First-principles data

| Formula | Case | Functional | Remark | Result |
|---|---|---|---|---|
| reaction Ta(N(CH3)2)5(NH)* → Ta(N(CH3)2)4(NH)* + N(CH3)2* on N-terminated ε-TaN(10-11) | - | RPBE//rev-vdW-DF2 | this method puts whole depositions too far uphill | reaction energy (each species adsorbed separately) -3.06 eV |
| the reaction SiH(CH3)3* → Si(CH3)3* + H* on Ru(0001) | - | RPBE//rev-vdW-DF2 | not checked against measurements | reaction energy (each species adsorbed separately) -0.78 eV |
| bare (110) face of molybdenum | reaction C5H13O2Si* + H2O → C5H14O3Si + H* at a full inhibitor layer of trimethoxy(propyl)silane (bound by Si(nPr)(OMe)3 → SiC5H13O2* + CH2O* + ½ H2; 2.0 per nm²), lateral cell area: 1.54 nm² | RPBE//r²SCAN+rVV10 | r2SCAN+rVV10 missed its lab check on layers' densities and losses | reaction energy (from the separated reactants to the adsorbed products) 0.11 eV; reaction energy (from the separated reactants to the separated products) -1.44 eV; reaction energy (from the separated reactants to the separated products, with the surface annealed) -1.84 eV; desorption energy of the gaseous product -1.55 eV |
| amorphous Si<sub>3</sub>N<sub>4</sub> film surface with NH<sub>2</sub> and NH site densities of 4.3 and 4.3 nm⁻², respectively | reaction N-H* + MoO2Br2 → N-MoO2Br* + HBr, lateral cell area: 1.16 nm² | optB88-vdW//r²SCAN+rVV10 | not checked against measurements; its edge-sharing tetrahedra may be unusually reactive; one patch of a glass that a learned potential made; the slab has a lower form | reaction energy (from the separated reactants to the separated products) -0.14 eV; reaction energy (from the separated reactants to the separated products, with the surface annealed) -0.23 eV |
| reaction Ti(CH3CH(CH3)O)3* → Ti(CH3CH(CH3)O)2* + CH3CH(CH3)O* on N/Ti-terminated TiN(100) | - | optB88-vdW//rev-vdW-DF2 | this method puts whole depositions too far uphill | reaction energy (each species adsorbed separately) 0.82 eV |
| the reaction WOCl3* → WCl3* + O* on W(110) | - | optB88-vdW//rev-vdW-DF2 | this method puts whole depositions too far uphill | reaction energy (each species adsorbed separately) -0.35 eV |
| amorphous InGaZnO<sub>4</sub> with 6.9 OH/nm² | reaction O-GaEt2* + H2O → O-GaEt(OH)* + C2H6 (co-reactant's ligand exchange; following O-H* + GaEt3 → O-GaEt2* + C2H6; the grafted Ga is bonded to two O of the surface), 1.16 nm² slab cell | RPBE//r²SCAN+rVV10 | not checked against measurements; one patch of a glass that a learned potential made | reaction energy (from the separated reactants to the separated products) -1.16 eV; reaction energy (from the separated reactants to the separated products, at the best site found) -1.43 eV; reaction energy (from the separated reactants to the adsorbed products, before desorption) -0.92 eV; desorption energy of the gaseous product -0.24 eV |
| amorphous HfO<sub>2</sub> with 6.7 OH/nm² | reaction C4H9S* + H2O → BuSH + OH* at a full inhibitor layer of butanethiol (bound by BuSH + OH* → C4H9S* + H2O; 3.3 per nm²), lateral cell area: 1.19 nm² | optB88-vdW//r²SCAN+rVV10 | r2SCAN+rVV10 missed its lab check on layers' densities and losses; one patch of a glass that a learned potential made | reaction energy (from the separated reactants to the separated products) 0.39 eV |
| Si<sub>3</sub>H<sub>8</sub>(ad) + F(ad) → SiH<sub>3</sub>SiH<sub>2</sub>SiH<sub>2</sub>(ad) + HF(ad) on PtSi(011) (Si termination, b < a < c) | - | optB88-vdW//rev-vdW-DF2 | not checked against measurements | reaction energy (each species adsorbed separately) 0.92 eV |
| methylated a-SiO<sub>2</sub> slab modeling SiOCH, bearing 2.8 Si-CH<sub>3</sub> groups and 1.4 OH groups per nm² | reaction O-H* + SiH3Cl → O-SiH3* + HCl, lateral cell area: 1.45 nm² | HSE06-D3(BJ)//r²SCAN+rVV10 | not checked against measurements; one patch of a glass that a learned potential made; the slab may have a lower form | reaction energy (from the separated reactants to the adsorbed products) -0.47 eV; reaction energy (from the separated reactants to the separated products) -0.22 eV; desorption energy of the gaseous product 0.25 eV |
| dimerized Si(100)-(2×1) with one terminal Si-H bond per dimer atom | etch step (*O)2(*SiH)SiH + F2(g) → (*O)(*SiH)SiHF + *OF (F2 breaking the Si-O back bond; O inserted in two of its back bonds), periodic slab with a lateral area of 1.18 nm² | rev-vdW-DF2//r²SCAN+rVV10 | not checked against measurements | reaction energy (from the separated reactants to the product) -1.83 eV |
| elementary step CH<sub>3</sub>NC(CH<sub>2</sub>)NCH<sub>3</sub>* → CH<sub>3</sub>NCCH<sub>2</sub>* + CH<sub>3</sub>N* on Si-terminated IrSi(011) (b < a < c setting) | - | rev-vdW-DF2 | not checked against measurements | reaction energy (each species adsorbed separately) 0.21 eV |
| decomposition of the MoCl adsorbate to Mo and Cl adatoms on silicon-terminated tetragonal MoSi<sub>2</sub>(112) | - | optB88-vdW//rev-vdW-DF2 | this method puts whole depositions too far uphill | reaction energy (each species adsorbed separately) 0.62 eV |
| H<sub>2</sub>(ads) → 2 H(ads) on Ir(111) | - | r²SCAN+rVV10//rev-vdW-DF2 | not checked against measurements | reaction energy (each species adsorbed separately) -1.18 eV |
| bare (111) face of copper | reaction WCl5 → WCl4* + Cl*, lateral cell area: 0.88 nm² | rev-vdW-DF2//r²SCAN+rVV10 | not checked against measurements | reaction energy (from the separated reactants to the adsorbed products) -2.16 eV |
| surface reaction Al(C<sub>2</sub>H<sub>5</sub>)<sub>2</sub>Cl_ads → Al(C<sub>2</sub>H<sub>5</sub>)<sub>2</sub>_ads + Cl_ads on IrAl(110), Al/Ir termination | - | r²SCAN+rVV10//rev-vdW-DF2 | this method puts whole depositions too far uphill | reaction energy (each species adsorbed separately) 0.13 eV |
| the reaction NH3* + Cl* → NH2* + HCl* on Rh(111) | - | optB88-vdW//rev-vdW-DF2 | not checked against measurements | reaction energy (each species adsorbed separately) 1.62 eV |
| cyclo[C(CHCH<sub>3</sub>)CCHCHCH]* ⟶ cyclo[C(CCH<sub>3</sub>)CCHCHCH]* + H* on NiSi<sub>2</sub>(111) with Si termination | - | RPBE//rev-vdW-DF2 | not checked against measurements | reaction energy (each species adsorbed separately) 0.37 eV |
| buckled-dimer p(2×2) phase of the clean (100) face of germanium | reaction SiH3Me → SiH2Me* + H* (SiH3Me = methylsilane), lateral cell area: 1.28 nm² | HSE06-D3(BJ)//r²SCAN+rVV10 | not checked against measurements | reaction energy (from the separated reactants to the adsorbed products) -1.70 eV |
| amorphous Al<sub>2</sub>O<sub>3</sub> with 7.2 OH/nm² | reaction O-H* + Ru(PhEt)(Et-chd) → O-Ru(PhEt)(Et-chd·H)* (Ru(PhEt)(Et-chd) = (1-ethyl-1,4-cyclohexadiene)(ethylbenzene)ruthenium), lateral cell area: 1.11 nm² | optB88-vdW//r²SCAN+rVV10 | not checked against measurements; one patch of a glass that a learned potential made; the slab has a lower form | reaction energy (from the separated reactants to the adsorbed products) -0.58 eV |